Calculated properties

Ni<sub>4</sub>PtZr (F-43m, cubic), neutral N in an interstitial position (N<sub>i</sub>), 24-site supercell, all Δμ = 0 relative to the elemental phases; DFT (PBEsol); formation enthalpy 1.30 eV
K3Ag3Sb2 (R-3m), neutral K interstitial, 32-atom cell; DFT (PBEsol); calculated maximum gap around the Fermi energy 1.104 eV; calculated E<sub>gap</sub> (HOMO-LUMO) 0.000 eV